[r²SCAN+rVV10] vacuum-separated Hf0.5Zr0.5O2 (011) slab containing 8 cation planes and constructed from the non-centrosymmetric orthorhombic structure (space group Pca2_1), polarization along c, alternating Hf/Zr cation planes, biaxially strained by -3%, bare surfaces (remark: this method missed its lab check; it may have no barrier to the lower form; only metastable): expansion (+) or contraction (−) of the 1–2 cation layer spacing relative to bulk (numbering starts at the face the polarization points toward) = 4.6 %, expansion (+) or contraction (−) of the 2–3 cation layer spacing relative to bulk (numbering starts at the face the polarization points toward) = -1.8 %, expansion (+) or contraction (−) of the 3–4 cation layer spacing relative to bulk (numbering starts at the face the polarization points toward) = -1.6 %, expansion (+) or contraction (−) of the 4–5 cation layer spacing relative to bulk (numbering starts at the face the polarization points toward) = 2.1 %, expansion (+) or contraction (−) of the 5–6 cation layer spacing relative to bulk (numbering starts at the face the polarization points toward) = -2.6 %, expansion (+) or contraction (−) of the 6–7 cation layer spacing relative to bulk (numbering starts at the face the polarization points toward) = 8.3 %
[HSE06 hybrid DFT] P42/nmc-phase Hf0.5Zr0.5O2 whose cation sites are 6.25% Al and whose anion sites are 3.12% H, cell and ions relaxed to zero stress, single Hf15Zr15Al2O62H2 SQS cell (remark: not checked against measurements; the tetragonal cell is distorted, and is tetragonal only on average): shortest pseudocubic lattice parameter = 5.064 angstrom, intermediate edge length of the pseudocubic cell = 5.065 angstrom, length of the longest pseudocubic cell edge = 5.221 angstrom
[HISS] La on Si's site with added H near the interface of nitrided SiO2 on the polar faces of 4H-SiC, 2.9 Å into the 4H-SiC from interface 1, the Si face, (0001), of 4H-SiC against nitrided SiO2 (remark: one site in one model; a broken-symmetry spin state; not checked against measurements): dissociation energy for release of a free H atom, defect charge q = +2 in both initial and final states = 1.88 eV, BE vs. free H atom (E_F at 4H-SiC VB edge, positive = bound) = 1.88 eV
[rev-vdW-DF2] Rh(acac)(CO)2 adsorbed on Rh(211) precovered with 1.7 acac per nm², 1.78 nm² cell, acac: acetylacetonate: shortest bond from adsorbate Rh to surface Rh = 2.65 angstrom, minimum adsorbate–surface C–Rh distance = 1.92 angstrom, r_max(C–C), adsorbate-internal bonds = 1.51 angstrom, maximum Rh–O bond distance in the adsorbate = 2.06 angstrom, maximum C–O bond distance in the adsorbate = 1.29 angstrom, intramolecular Rh–C bond length of the adsorbed species = 2.05 angstrom
[r²SCAN+rVV10] Zr-doped wurtzite Zn0.67Mg0.33O with Zr on 4.17% of cation sites and charge-compensating vacancies on 4.17% of cation sites, stress-free, single Zn28Mg16Zr2O48 special quasirandom structure, lowest-barrier path found without constraints for polarization reversal in 48 formula units: cell volume per cation at the saddle point = 22.87 Å³, axial ratio c/a of the saddle-point configuration = 1.350, theoretical electronic band gap (at the transition state) = 2.28 eV
[HSE06 hybrid DFT] monoclinic ZrO2 [No. 14], niobium-for-zirconium substitution next to a fluorine interstitial, charge -2, spin 1, about C1 symmetry, nucleus: Nb with 7 O at 2.07 to 2.35 Å, part of the defect and with the most spin: spin density integrated over the atom's Voronoi cell = 1.462 electrons, site-projected net spin of s character (PAW sphere) = 0.010 electrons, p-orbital spin population in the atom's PAW sphere = 0.013 electrons, d contribution to the site's PAW-sphere spin magnetisation = 1.396 electrons
[HSE06 on r²SCAN geometries] amorphous In-Zn-O with In:Zn = 1:5, O atom (bonded to 4 Zn; 2.49 Å from the defect) at an O vacancy holding two H (charge 0; as two H on metals; the missing O was bonded to 4 Zn; nearest metals Zn at 1.9 Å, Zn at 1.9 Å, Zn at 2.3 Å, Zn at 2.4 Å and Zn at 3.1 Å) (remark: such values missed their lab check; a learned potential made the glass): C_Q (e²qQ/h) of ¹⁷O = 2.96 MHz
[GGA-PBEsol] Mn_4 cluster on TiN(111) with O at 100% of the next-layer N sites, lowest-lying isomer found, unreacted with the support (remark: the same calculation in r2SCAN+rVV10 missed its lab check; an idealized termination): average adatom–adatom binding energy per atom of the cluster, isolated-adatom reference (positive = attractive) = -0.19 eV, detachment energy of one atom to an isolated adatom = -0.22 eV, per-atom atomisation energy of the adsorbed cluster into gas-phase atoms, leaving the clean slab = 2.83 eV, E_frag (2 + 2 atoms, fragments adsorbed) = 0.29 eV